When GaGeO3 (#162) (-1.2% uniaxial strain parallel to [11-20]) is calculated with r²SCAN, the E_strained − E_unstrained is 1.303 meV/atom and the uniaxial stress σ (positive in tension) is -2.774 GPa.

When the Ti-Rh compound TiRh7 (#225) (ε_biax = +2% in the (001) plane) is calculated with PET-MAD-S 1.6 (machine-learned potential), the E_strained − E_unstrained is 11.63 meV/atom and the average in-plane stress (σxx + σyy)/2 (tensile > 0) is 6.522 GPa.

When LaLuCu2O2Se2 (#99) (-1.6% uniaxial strain parallel to [100]) is calculated with r2SCAN+D4, the E_strained − E_unstrained is 2.015 meV/atom and the uniaxial stress σ (positive in tension) is -2.408 GPa.

When ZnAlBO4 (#82) (ε_biax = +1.6% in the (001) plane) is calculated with PET-OMAD-S (machine-learned potential), the E_strained − E_unstrained is 3.021 meV/atom and the average in-plane stress (σxx + σyy)/2 (tensile > 0) is 3.144 GPa.